Relaxed structures from a DFT study of W on Ti's site at the prismatic ⟨a⟩ edge dislocation in Ti (P63/mmc)

They can include metastable forms and reference structures, such as a clean host or a free molecule. Learned potentials proposed many of the starting structures, and made any amorphous part.

The defect in the dipole's cell (Ti647W), relaxed in PBEsol with the first 422 atoms held:
648
Lattice="39.0903 0 0 1.3669 30.2865 0 0 0 9.1859" pbc="T T T"
Ti 32.385 1.411 0.001
Ti 35.373 1.464 0.001
Ti 38.375 1.549 0.001
Ti 2.349 1.72 0.001
Ti 17.387 1.731 0.001
Ti 5.351 1.794 0.001
Ti 8.366 1.8 0.001
Ti 11.387 1.804 0.001
Ti 14.396 1.802 0.001
Ti 24.913 3.932 0.001
Ti 27.893 3.876 0.001
Ti 30.874 3.868 0.001
Ti 33.861 3.909 0.001
Ti 21.937 4.013 0.001
Ti 36.849 3.979 0.001
Ti 0.764 4.079 0.001
Ti 18.945 4.115 0.001
Ti 3.854 4.269 0.001
Ti 6.862 4.295 0.001
Ti 9.87 4.295 0.001
Ti 12.877 4.305 0.001
Ti 15.878 4.289 0.001
Ti 26.432 6.398 0.001
Ti 29.382 6.362 0.001
Ti 32.337 6.375 0.001
Ti 35.302 6.436 0.001
Ti 23.477 6.478 0.001
Ti 38.282 6.525 0.001
Ti 2.228 6.642 0.002
Ti 20.506 6.574 0.001
Ti 17.483 6.685 0.001
Ti 5.391 6.898 0.001
Ti 8.375 6.884 0.002
Ti 11.351 6.891 0.001
Ti 14.333 6.92 0.001
Ti 27.943 8.894 0.002
Ti 30.827 8.877 0.002
Ti 33.71 8.913 0.002
Ti 25.071 8.961 0.001
Ti 36.578 9 0.001
Ti 22.211 9.059 0.001
Ti 39.423 9.109 0.001
Ti 19.377 9.171 0.001
Ti 3.113 9.296 0.001
Ti 16.602 9.344 0.001
Ti 5.839 9.607 0.001
Ti 8.523 9.632 0
Ti 11.192 9.638 0.001
Ti 13.875 9.627 0
Ti 32.224 11.43 0.001
Ti 35.054 11.508 0.001
Ti 37.869 11.627 0.001
Ti 20.923 11.703 0.001
Ti 1.561 11.802 0.001
Ti 18.141 11.864 0.001
Ti 4.327 12.024 0.001
Ti 15.372 12.058 0
Ti 7.117 12.158 0
Ti 9.85 12.176 0
Ti 12.583 12.172 0
Ti 36.386 14.142 0.001
Ti 39.161 14.312 0.001
Ti 2.85 14.49 0
Ti 16.836 14.532 0
Ti 5.649 14.619 0
Ti 14.035 14.642 0
Ti 8.451 14.713 0
Ti 11.234 14.721 0
Ti 37.693 16.821 0.001
Ti 1.383 16.986 0.001
Ti 4.19 17.102 0
Ti 15.478 17.134 0
Ti 7.008 17.199 0
Ti 12.66 17.216 0
Ti 9.834 17.254 0
Ti 38.987 19.47 0.001
Ti 2.712 19.585 0
Ti 5.546 19.679 0
Ti 8.393 19.742 0
Ti 14.098 19.705 0
Ti 11.25 19.751 0
Ti 1.205 22.046 0.001
Ti 4.048 22.139 0
Ti 6.919 22.209 0
Ti 9.806 22.24 0
Ti 12.693 22.23 0
Ti 38.474 24.483 0.001
Ti 2.381 24.583 0.001
Ti 5.343 24.656 0.001
Ti 8.299 24.703 0.001
Ti 11.252 24.716 0.001
Ti 14.201 24.69 0
Ti 39.858 26.967 0.001
Ti 3.774 27.076 0.001
Ti 6.763 27.138 0.001
Ti 15.732 27.129 0.001
Ti 9.754 27.17 0.001
Ti 12.748 27.167 0.001
Ti 38.268 29.313 0.001
Ti 2.236 29.48 0.001
Ti 5.241 29.573 0.001
Ti 8.236 29.614 0.001
Ti 11.249 29.623 0.001
Ti 14.257 29.614 0.001
Ti 17.243 29.571 0.001
Ti 33.896 0.686 2.298
Ti 36.899 0.769 2.298
Ti 0.867 0.935 2.298
Ti 3.864 1.004 2.298
Ti 6.856 1.041 2.298
Ti 9.875 1.048 2.298
Ti 12.889 1.037 2.298
Ti 15.872 0.995 2.297
Ti 26.385 3.129 2.298
Ti 29.379 3.104 2.298
Ti 32.376 3.125 2.298
Ti 23.403 3.187 2.298
Ti 35.368 3.178 2.298
Ti 20.412 3.292 2.297
Ti 38.373 3.281 2.298
Ti 2.346 3.454 2.298
Ti 5.339 3.489 2.298
Ti 8.357 3.471 2.298
Ti 11.383 3.473 2.298
Ti 14.395 3.491 2.297
Ti 17.376 3.454 2.297
Ti 24.949 5.619 2.298
Ti 27.9 5.572 2.298
Ti 30.854 5.567 2.298
Ti 33.814 5.604 2.298
Ti 22 5.694 2.297
Ti 36.776 5.669 2.298
Ti 0.678 5.772 2.298
Ti 19.022 5.796 2.297
Ti 3.771 5.925 2.298
Ti 6.843 5.861 2.298
Ti 9.865 5.852 2.298
Ti 12.887 5.869 2.298
Ti 15.95 5.94 2.297
Ti 29.377 8.042 2.298
Ti 23.627 8.146 2.298
Ti 26.494 8.072 2.298
Ti 32.266 8.056 2.298
Ti 35.148 8.111 2.298
Ti 20.787 8.239 2.297
Ti 38.002 8.199 2.298
Ti 1.756 8.311 2.298
Ti 7.156 8.42 2.299
Ti 9.861 8.409 2.297
Ti 12.566 8.43 2.298
Ti 17.958 8.35 2.297
Ti 4.507 8.522 2.297
Ti 15.214 8.545 2.297
Ti 30.805 10.533 2.298
Ti 33.66 10.571 2.298
Ti 22.278 10.708 2.297
Ti 36.501 10.655 2.298
Ti 19.467 10.822 2.297
Ti 39.325 10.765 2.298
Ti 3.027 10.933 2.298
Ti 8.491 11.031 2.296
Ti 11.216 11.036 2.297
Ti 16.682 10.976 2.297
Ti 5.783 11.106 2.297
Ti 13.925 11.126 2.296
Ti 35.032 13.135 2.298
Ti 37.844 13.247 2.298
Ti 1.539 13.408 2.297
Ti 18.159 13.468 2.297
Ti 4.312 13.583 2.297
Ti 15.382 13.616 2.296
Ti 7.101 13.678 2.296
Ti 9.845 13.676 2.296
Ti 12.59 13.691 2.296
Ti 39.16 15.911 2.297
Ti 2.842 16.089 2.297
Ti 16.836 16.133 2.297
Ti 5.642 16.208 2.297
Ti 14.029 16.231 2.296
Ti 8.444 16.283 2.297
Ti 11.225 16.29 2.296
Ti 1.352 18.601 2.297
Ti 4.16 18.729 2.297
Ti 6.988 18.82 2.297
Ti 12.653 18.835 2.297
Ti 15.484 18.76 2.297
Ti 9.82 18.866 2.297
Ti 38.881 21.12 2.297
Ti 2.621 21.239 2.297
Ti 5.482 21.335 2.297
Ti 8.358 21.395 2.297
Ti 11.242 21.402 2.297
Ti 14.12 21.357 2.297
Ti 39.953 23.716 2.297
Ti 3.851 23.811 2.297
Ti 6.816 23.886 2.297
Ti 9.772 23.919 2.297
Ti 12.721 23.905 2.297
Ti 38.375 26.168 2.297
Ti 2.291 26.268 2.297
Ti 5.279 26.346 2.297
Ti 8.265 26.399 2.297
Ti 11.247 26.414 2.297
Ti 14.226 26.38 2.297
Ti 36.784 28.528 2.297
Ti 39.85 28.698 2.297
Ti 3.764 28.789 2.297
Ti 6.75 28.849 2.297
Ti 15.731 28.833 2.297
Ti 9.744 28.885 2.297
Ti 12.745 28.879 2.297
Ti 32.385 1.41 4.594
Ti 35.373 1.464 4.594
Ti 38.375 1.549 4.594
Ti 2.349 1.72 4.594
Ti 17.387 1.73 4.594
Ti 5.351 1.794 4.594
Ti 8.366 1.8 4.594
Ti 11.387 1.803 4.594
Ti 14.396 1.802 4.594
Ti 24.913 3.932 4.594
Ti 27.893 3.875 4.594
Ti 30.874 3.868 4.594
Ti 33.861 3.909 4.594
Ti 21.937 4.013 4.594
Ti 36.849 3.979 4.594
Ti 0.764 4.079 4.594
Ti 18.945 4.115 4.594
Ti 3.854 4.269 4.594
Ti 6.862 4.295 4.594
Ti 9.87 4.295 4.594
Ti 12.877 4.305 4.594
Ti 15.878 4.289 4.594
Ti 26.432 6.398 4.594
Ti 29.382 6.362 4.594
Ti 32.337 6.375 4.594
Ti 35.302 6.436 4.594
Ti 23.477 6.478 4.594
Ti 38.282 6.525 4.594
Ti 2.228 6.642 4.595
Ti 20.506 6.574 4.594
Ti 17.483 6.685 4.594
Ti 5.39 6.898 4.594
Ti 8.375 6.884 4.595
Ti 11.351 6.89 4.594
Ti 14.332 6.92 4.594
Ti 27.943 8.894 4.594
Ti 30.827 8.877 4.595
Ti 33.71 8.913 4.595
Ti 25.071 8.961 4.594
Ti 36.578 9 4.594
Ti 22.211 9.059 4.594
Ti 39.423 9.109 4.594
Ti 19.377 9.171 4.594
Ti 3.113 9.296 4.594
Ti 16.602 9.344 4.594
Ti 5.839 9.607 4.594
Ti 8.523 9.632 4.593
Ti 11.192 9.638 4.594
Ti 13.875 9.628 4.593
Ti 32.224 11.43 4.594
Ti 35.054 11.508 4.594
Ti 37.869 11.626 4.594
Ti 20.923 11.703 4.594
Ti 1.561 11.802 4.594
Ti 18.142 11.864 4.594
Ti 4.327 12.024 4.593
Ti 15.372 12.058 4.593
Ti 7.117 12.158 4.593
Ti 9.85 12.176 4.593
Ti 12.583 12.172 4.593
Ti 36.386 14.142 4.594
Ti 39.161 14.313 4.594
Ti 2.85 14.49 4.593
Ti 16.836 14.532 4.593
Ti 5.649 14.619 4.593
Ti 14.035 14.642 4.593
Ti 8.451 14.714 4.593
Ti 11.234 14.721 4.593
Ti 37.693 16.821 4.594
Ti 1.383 16.986 4.594
Ti 4.19 17.102 4.593
Ti 15.478 17.134 4.593
Ti 7.008 17.199 4.593
Ti 12.66 17.216 4.593
Ti 9.834 17.254 4.593
Ti 38.987 19.47 4.594
Ti 2.712 19.585 4.593
Ti 5.546 19.679 4.593
Ti 8.393 19.742 4.593
Ti 14.098 19.705 4.593
Ti 11.25 19.751 4.593
Ti 1.205 22.046 4.594
Ti 4.048 22.139 4.593
Ti 6.919 22.209 4.593
Ti 9.806 22.24 4.593
Ti 12.693 22.23 4.593
Ti 38.474 24.483 4.594
Ti 2.381 24.582 4.593
Ti 5.343 24.656 4.594
Ti 8.299 24.703 4.593
Ti 11.252 24.716 4.593
Ti 14.201 24.69 4.593
Ti 39.858 26.967 4.594
Ti 3.774 27.076 4.594
Ti 6.763 27.138 4.594
Ti 15.732 27.129 4.594
Ti 9.754 27.17 4.594
Ti 12.748 27.167 4.594
Ti 38.268 29.313 4.594
Ti 2.236 29.48 4.594
Ti 5.241 29.573 4.594
Ti 8.236 29.614 4.594
Ti 11.249 29.623 4.594
Ti 14.257 29.615 4.594
Ti 17.243 29.571 4.594
Ti 33.896 0.685 6.891
Ti 36.899 0.769 6.89
Ti 0.867 0.935 6.891
Ti 3.864 1.004 6.89
Ti 6.856 1.041 6.891
Ti 9.875 1.048 6.891
Ti 12.889 1.037 6.89
Ti 15.872 0.995 6.89
Ti 26.385 3.129 6.891
Ti 29.379 3.104 6.891
Ti 32.376 3.125 6.891
Ti 23.403 3.187 6.89
Ti 35.368 3.178 6.891
Ti 20.412 3.292 6.89
Ti 38.373 3.281 6.891
Ti 2.346 3.454 6.891
Ti 5.339 3.489 6.891
Ti 8.357 3.471 6.891
Ti 11.383 3.473 6.891
Ti 14.395 3.491 6.89
Ti 17.376 3.454 6.89
Ti 24.949 5.619 6.891
Ti 27.901 5.572 6.891
Ti 30.854 5.567 6.891
Ti 33.814 5.604 6.891
Ti 22 5.694 6.89
Ti 36.776 5.669 6.891
Ti 0.678 5.773 6.891
Ti 19.022 5.796 6.89
Ti 3.771 5.925 6.891
Ti 6.843 5.861 6.89
Ti 9.865 5.852 6.891
Ti 12.887 5.869 6.891
Ti 15.95 5.94 6.89
Ti 29.377 8.042 6.891
Ti 23.627 8.146 6.891
Ti 26.494 8.072 6.891
Ti 32.266 8.056 6.891
Ti 35.148 8.111 6.891
Ti 20.787 8.239 6.89
Ti 38.002 8.199 6.891
Ti 1.756 8.311 6.891
Ti 7.156 8.42 6.893
Ti 9.861 8.409 6.89
Ti 12.566 8.43 6.89
Ti 17.958 8.35 6.89
Ti 4.507 8.522 6.89
Ti 15.214 8.545 6.89
Ti 30.805 10.533 6.891
Ti 33.66 10.571 6.891
Ti 22.278 10.708 6.89
Ti 36.501 10.655 6.891
Ti 19.467 10.822 6.89
Ti 39.325 10.765 6.891
Ti 3.027 10.933 6.891
Ti 8.491 11.031 6.889
Ti 11.216 11.037 6.89
Ti 16.682 10.977 6.89
Ti 5.783 11.106 6.89
Ti 13.925 11.126 6.889
Ti 35.033 13.135 6.891
Ti 37.844 13.247 6.891
Ti 1.539 13.408 6.89
Ti 18.159 13.468 6.89
Ti 4.312 13.583 6.89
Ti 15.382 13.616 6.889
Ti 7.101 13.678 6.889
Ti 9.845 13.676 6.89
Ti 12.59 13.691 6.889
Ti 39.16 15.911 6.89
Ti 2.842 16.089 6.89
Ti 16.835 16.133 6.89
Ti 5.642 16.209 6.89
Ti 14.029 16.231 6.89
Ti 8.444 16.283 6.89
Ti 11.226 16.29 6.89
Ti 1.352 18.601 6.89
Ti 4.16 18.729 6.89
Ti 6.988 18.82 6.89
Ti 12.653 18.835 6.89
Ti 15.484 18.76 6.89
Ti 9.82 18.866 6.89
Ti 38.881 21.12 6.891
Ti 2.621 21.239 6.89
Ti 5.482 21.335 6.89
Ti 8.358 21.395 6.89
Ti 11.242 21.402 6.89
Ti 14.12 21.357 6.89
Ti 39.953 23.716 6.89
Ti 3.851 23.811 6.89
Ti 6.816 23.886 6.89
Ti 9.772 23.919 6.89
Ti 12.721 23.905 6.89
Ti 38.375 26.168 6.89
Ti 2.291 26.268 6.89
Ti 5.279 26.346 6.89
Ti 8.265 26.399 6.89
Ti 11.247 26.414 6.89
Ti 14.226 26.38 6.89
Ti 36.784 28.528 6.89
Ti 39.85 28.698 6.89
Ti 3.764 28.789 6.89
Ti 6.75 28.849 6.89
Ti 15.731 28.832 6.89
Ti 9.744 28.885 6.89
Ti 12.745 28.879 6.89
Ti 26.389 1.42 0.001
Ti 29.386 1.386 0.001
Ti 23.408 1.485 0.001
Ti 20.42 1.576 0.001
Ti 29.387 11.416 0.001
Ti 26.556 11.476 0.001
Ti 23.727 11.573 0.001
Ti 27.994 14.005 0
Ti 30.786 13.975 0
Ti 33.584 14.035 0.001
Ti 25.191 14.089 0
Ti 22.403 14.232 0
Ti 19.622 14.388 0.001
Ti 26.65 16.607 -0.001
Ti 29.382 16.576 -0.001
Ti 32.13 16.585 0
Ti 34.922 16.658 0
Ti 23.863 16.753 0
Ti 21.082 16.904 0
Ti 18.29 17.034 0
Ti 25.327 19.201 0
Ti 33.461 19.153 -0.001
Ti 36.205 19.307 0
Ti 22.582 19.392 -0.001
Ti 19.768 19.532 0
Ti 16.936 19.624 0
Ti 34.739 21.743 0.001
Ti 29.427 21.864 0
Ti 37.466 21.934 0.001
Ti 21.281 22.002 -0.001
Ti 18.44 22.093 0
Ti 15.574 22.175 0
Ti 35.335 24.345 0
Ti 23.072 24.432 -0.001
Ti 26.09 24.356 -0.001
Ti 29.185 24.405 -0.001
Ti 32.258 24.41 0
Ti 20.098 24.544 0
Ti 17.146 24.627 0
Ti 24.716 26.83 0
Ti 27.712 26.789 0
Ti 30.741 26.786 0
Ti 33.787 26.779 0.001
Ti 36.79 26.789 0.001
Ti 21.697 26.943 0
Ti 18.708 27.055 0.001
Ti 29.238 29.226 0
Ti 32.264 29.216 0.001
Ti 23.255 29.333 0
Ti 26.236 29.267 0
Ti 35.269 29.251 0.001
Ti 20.234 29.473 0.001
Ti 25.485 20.849 2.249
Ti 24.875 0.688 2.298
Ti 27.875 0.656 2.297
Ti 30.892 0.653 2.297
Ti 21.88 0.769 2.297
Ti 18.855 0.917 2.298
Ti 27.949 10.546 2.298
Ti 25.107 10.612 2.296
Ti 29.377 13.03 2.296
Ti 26.55 13.095 2.298
Ti 32.211 13.053 2.298
Ti 23.737 13.195 2.297
Ti 20.94 13.323 2.296
Ti 30.778 15.545 2.293
Ti 27.986 15.576 2.302
Ti 33.58 15.62 2.293
Ti 25.183 15.679 2.288
Ti 36.379 15.739 2.297
Ti 22.4 15.839 2.297
Ti 19.623 15.997 2.299
Ti 26.652 18.133 2.297
Ti 29.393 18.082 2.275
Ti 32.126 18.093 2.295
Ti 34.906 18.203 2.298
Ti 23.885 18.348 2.307
Ti 37.668 18.414 2.297
Ti 21.116 18.527 2.295
Ti 18.314 18.659 2.295
Ti 28.103 20.597 2.35
Ti 30.754 20.626 2.296
Ti 33.415 20.63 2.295
Ti 36.123 20.92 2.298
Ti 22.699 21.051 2.279
Ti 19.863 21.176 2.297
Ti 16.998 21.275 2.297
Ti 27.742 23.323 2.252
Ti 30.758 23.387 2.291
Ti 33.737 23.356 2.295
Ti 24.644 23.532 2.31
Ti 36.905 23.606 2.296
Ti 21.606 23.66 2.3
Ti 15.667 23.845 2.297
Ti 18.623 23.759 2.296
Ti 26.243 25.988 2.302
Ti 29.239 25.968 2.297
Ti 32.264 25.979 2.294
Ti 35.275 25.989 2.297
Ti 23.188 26.108 2.292
Ti 20.179 26.224 2.298
Ti 17.2 26.31 2.297
Ti 24.727 28.525 2.301
Ti 27.729 28.474 2.294
Ti 30.748 28.47 2.296
Ti 33.777 28.473 2.297
Ti 21.7 28.66 2.297
Ti 18.706 28.761 2.297
Ti 26.391 1.421 4.594
Ti 29.387 1.388 4.594
Ti 23.408 1.481 4.594
Ti 20.421 1.575 4.594
Ti 29.388 11.416 4.594
Ti 26.553 11.473 4.594
Ti 23.729 11.572 4.594
Ti 27.997 13.995 4.593
Ti 30.785 13.975 4.593
Ti 33.586 14.035 4.594
Ti 25.189 14.095 4.593
Ti 22.401 14.23 4.593
Ti 19.623 14.386 4.593
Ti 26.626 16.6 4.592
Ti 29.41 16.573 4.592
Ti 32.142 16.571 4.593
Ti 34.922 16.655 4.593
Ti 23.869 16.752 4.593
Ti 21.088 16.909 4.593
Ti 18.288 17.035 4.593
Ti 28.062 19.102 4.591
Ti 30.749 19.233 4.592
Ti 33.459 19.157 4.593
Ti 25.354 19.275 4.592
Ti 36.206 19.305 4.593
Ti 22.561 19.413 4.593
Ti 19.757 19.524 4.593
Ti 16.935 19.623 4.593
Ti 26.777 21.743 4.591
Ti 34.736 21.741 4.594
Ti 24.089 21.853 4.59
Ti 29.414 21.858 4.593
Ti 32.099 21.86 4.591
Ti 37.465 21.935 4.594
Ti 21.285 21.99 4.592
Ti 18.438 22.092 4.593
Ti 15.573 22.175 4.593
Ti 35.338 24.342 4.593
Ti 23.087 24.44 4.592
Ti 26.207 24.356 4.592
Ti 29.232 24.413 4.592
Ti 32.271 24.417 4.593
Ti 20.098 24.541 4.593
Ti 17.147 24.627 4.593
Ti 24.728 26.797 4.593
Ti 27.733 26.793 4.593
Ti 30.752 26.795 4.593
Ti 33.788 26.781 4.593
Ti 36.791 26.79 4.594
Ti 21.71 26.937 4.593
Ti 18.71 27.055 4.593
Ti 29.243 29.23 4.593
Ti 32.265 29.221 4.594
Ti 23.257 29.329 4.593
Ti 26.245 29.261 4.593
Ti 35.271 29.252 4.594
Ti 20.236 29.47 4.593
Ti 28.104 20.598 6.832
Ti 24.875 0.688 6.889
Ti 27.875 0.656 6.891
Ti 30.892 0.653 6.891
Ti 21.88 0.769 6.89
Ti 18.855 0.917 6.89
Ti 27.949 10.545 6.89
Ti 25.106 10.612 6.891
Ti 29.377 13.03 6.891
Ti 26.55 13.095 6.889
Ti 32.211 13.052 6.89
Ti 23.737 13.195 6.889
Ti 20.94 13.323 6.891
Ti 30.779 15.545 6.893
Ti 27.986 15.576 6.882
Ti 33.58 15.621 6.893
Ti 25.183 15.679 6.896
Ti 36.379 15.739 6.891
Ti 22.4 15.839 6.888
Ti 19.622 15.996 6.888
Ti 26.651 18.133 6.886
Ti 29.393 18.082 6.908
Ti 32.126 18.093 6.889
Ti 34.906 18.203 6.888
Ti 23.885 18.348 6.878
Ti 37.668 18.414 6.89
Ti 21.116 18.527 6.891
Ti 18.314 18.659 6.891
Ti 30.754 20.626 6.886
Ti 33.415 20.629 6.889
Ti 25.486 20.849 6.934
Ti 36.123 20.92 6.889
Ti 22.7 21.051 6.905
Ti 19.863 21.176 6.889
Ti 16.998 21.275 6.89
Ti 27.741 23.323 6.932
Ti 30.759 23.387 6.893
Ti 33.737 23.356 6.891
Ti 24.644 23.532 6.875
Ti 36.904 23.606 6.891
Ti 21.606 23.66 6.886
Ti 15.667 23.845 6.889
Ti 18.623 23.759 6.889
Ti 26.243 25.988 6.883
Ti 29.239 25.969 6.887
Ti 32.264 25.979 6.891
Ti 35.275 25.988 6.889
Ti 23.188 26.108 6.893
Ti 20.179 26.224 6.888
Ti 17.2 26.31 6.889
Ti 24.727 28.524 6.885
Ti 27.729 28.474 6.892
Ti 30.748 28.47 6.89
Ti 33.777 28.473 6.89
Ti 21.7 28.661 6.889
Ti 18.706 28.761 6.89
Ti 30.749 19.234 9.185
Ti 27.989 19.323 9.184
Ti 32.103 21.845 9.184
Ti 24.159 21.901 9.184
W 26.834 21.913 9.185
